First-principles data

Calculations on neutral Ge on the N site (next to 3 Ge and 1 Sn) in SnGe5N8 (space group F-43m, no. 216) (28-atom supercell, referenced to the pure elements) with GGA-PBEsol (remark: doubtful: it includes the strain energy of another functional's geometry) yield a defect formation enthalpy ΔHf of 6.29 eV.
With r²SCAN, we obtain for a neutral Si vacancy in NiSi (space group Pmmn, no. 59) (silicon-rich, 32 atoms/cell) a defect formation enthalpy ΔHf of 1.10 eV.
Calculations on a neutral Mo vacancy in WMo (space group Cmme) (under -1.6% of biaxial strain in the (001) plane ({110} on the underlying cubic axes), 36-atom cell, W-rich) with GGA-PBEsol (remark: doubtful) yield a defect formation enthalpy ΔHf of 3.18 eV.
Calculations on a neutral As interstitial in Pd5InAs (space group P4/mmm) (28-atom cell, from the pure elements) with GGA-PBE (remark: doubtful: it includes the strain energy of another functional's geometry) yield a defect formation enthalpy ΔHf of 2.91 eV.
Calculations on neutral S on the Pb site in CdPbSSe (space group R3m, no. 160) (28-atom supercell, referenced to the pure elements) with SevenNet-0 (machine-learned potential) yield a defect formation enthalpy ΔHf of 1.72 eV.
With r²SCAN, we obtain for neutral Al on the As site (site 1 of 5) in Ga4Al4P3As5 (space group Pm, no. 6) (32-atom supercell, referenced to the pure elements) (remark: doubtful: it includes the strain energy of another functional's geometry) a defect formation enthalpy ΔHf of 3.51 eV.
With r²SCAN+D3(BJ), we obtain for neutral Se on the S site (site 1 of 3) in Ga8Se5S3 (space group P3m1, no. 156) (48-atom supercell, referenced to the pure elements) a defect formation enthalpy ΔHf of 0.24 eV.
Calculations on a neutral O interstitial in GeSiO4 (space group Cmmm) (24-atom cell, from the pure elements) with WC (remark: doubtful: it includes the strain energy of another functional's geometry) yield a defect formation enthalpy ΔHf of 3.36 eV.
Calculations on neutral O at an interstitial site in TaMo3S8 (space group Pmm2, no. 25) (24-atom supercell, referenced to the pure elements) with r²SCAN+rVV10 yield a defect formation enthalpy ΔHf of -0.14 eV.
Calculations on neutral Al on the Ni site in CoNiAl2 (space group P21, no. 4) (32-atom supercell, referenced to the pure elements) with PET-OMat-S (machine-learned potential) yield a defect formation enthalpy ΔHf of 0.59 eV.
Calculations on neutral H at an interstitial site in diamond cubic Si (32-atom supercell, referenced to the pure elements) with r²SCAN (remark: doubtful: it includes the strain energy of another functional's geometry) yield a defect formation enthalpy ΔHf of 1.73 eV.
With PET-MAD-S 1.6 (machine-learned potential), we obtain for neutral Ge on the C site (site 3 of 4) in Si5C4Ge (space group Cm, no. 8) (30-atom supercell, referenced to the pure elements) a defect formation enthalpy ΔHf of 3.44 eV.
Calculations on neutral Si on the W site in W2MoSi6 (space group Fmmm, no. 69) (27-atom supercell, referenced to the pure elements) with LAK (remark: doubtful: it includes the strain energy of another functional's geometry) yield a defect formation enthalpy ΔHf of 5.36 eV.
With GGA-PBE, we obtain for a neutral Sn vacancy in GeSiCSn (space group P3m1, no. 156) (36-atom supercell, referenced to the pure elements) a defect formation enthalpy ΔHf of 2.96 eV.
With GGA-PBEsol, we obtain for a neutral In vacancy (next to 2 As and 2 P) in In3Ga3PAs5 (space group Pmm2, no. 25) (24-atom supercell, referenced to the pure elements) (remark: doubtful) a defect formation enthalpy ΔHf of 3.19 eV.
Calculations on a neutral Ga vacancy (site 3 of 3) in Ga3AlAs4 (space group P3m1) (32-atom cell, from the pure elements) with PET-OMAD-S+D3(BJ) (machine-learned potential) yield a defect formation enthalpy ΔHf of 3.23 eV.
Calculations on a neutral Ge vacancy (site 2 of 3) in Si4CGe3 (space group R3m, no. 160) (32-atom supercell, referenced to the pure elements) with SevenNet-l3i5 (machine-learned potential) yield a defect formation enthalpy ΔHf of 1.63 eV.
With rev-vdW-DF2, we obtain for neutral Cu at an interstitial site in NbHfTe4 (space group P-6m2, no. 187) (24-atom supercell, referenced to the pure elements) a defect formation enthalpy ΔHf of -0.05 eV.
With PBE+D3, we obtain for a neutral S vacancy in Ga4Se3S (space group P3m1, no. 156) (32-atom supercell, referenced to the pure elements) (remark: doubtful: it includes the strain energy of another functional's geometry) a defect formation enthalpy ΔHf of 3.30 eV.
Calculations on a neutral In vacancy in tetragonal AgInS2 (32-atom supercell, referenced to the pure elements) with WC (remark: doubtful: it includes the strain energy of another functional's geometry) yield a defect formation enthalpy ΔHf of 4.22 eV.
With r²SCAN, we obtain for a neutral Bi-on-Cu antisite in BiCu (space group P63/mmc) (32-atom cell, Bi-rich) a defect formation enthalpy ΔHf of 1.76 eV.
With GGA-PBEsol, we obtain for a neutral In vacancy in InN (space group F-43m) (32-atom cell, In-rich) a defect formation enthalpy ΔHf of 6.51 eV.
With r²SCAN+D4, we obtain for a neutral Mg interstitial in wurtzite MgTe (space group P63mc) (36-atom cell, Te-rich) (remark: doubtful: it includes the strain energy of another functional's geometry) a defect formation enthalpy ΔHf of 4.45 eV.
With GGA-PBEsol, we obtain for neutral Sn on the Si site in SnSiO4 (space group Cmmm, no. 65) (biaxially strained by +1% in the (001) plane (tetragonal {001}), cell of 24 atoms, relative to the elemental phases) (remark: doubtful) a defect formation enthalpy ΔHf of 2.92 eV.
With revPBE, we obtain for neutral Li at an interstitial site in In2GaAlO6 (space group R3, no. 146) (40-atom supercell, referenced to the pure elements) (remark: doubtful: it includes the strain energy of another functional's geometry) a defect formation enthalpy ΔHf of 0.73 eV.
With GGA-PBEsol, we obtain for a neutral Ca vacancy in CaHfO2F2 (space group R3m) (24-atom cell, from the pure elements) a defect formation enthalpy ΔHf of 10.42 eV.
Calculations on a neutral Na-on-Li antisite in NaLiNb2O6 (space group R3) (40-atom cell, from the pure elements) with GGA-PBE yield a defect formation enthalpy ΔHf of 0.25 eV.
With GGA-PBE, we obtain for neutral Sb on the Bi site (site 1 of 3) in a sheet of Bi3SbTe6 (20-atom supercell, referenced to the pure elements) a defect formation enthalpy ΔHf of 0.29 eV.
Calculations on a neutral C vacancy in CSi7 (space group P-4m2) (32-atom cell, C-rich) with SCAN (remark: doubtful: it includes the strain energy of another functional's geometry) yield a defect formation enthalpy ΔHf of 0.99 eV.
With GGA-PBE, we obtain for a neutral Al self-interstitial in In7AlN8 (space group P-42m, no. 111) (32-atom supercell, referenced to the pure elements) a defect formation enthalpy ΔHf of 2.03 eV.
Calculations on a neutral S vacancy (4-fold site) in Mo2SBr2 (space group Cmcm, no. 63) (30-atom supercell, referenced to the pure elements) with r²SCAN+D3(BJ) yield a defect formation enthalpy ΔHf of 3.42 eV.
With rev-vdW-DF2, we obtain for a neutral Se vacancy (next to 3 W) in WTaSe4 (space group P-6m2) (24-atom cell, from the pure elements) a defect formation enthalpy ΔHf of 3.45 eV.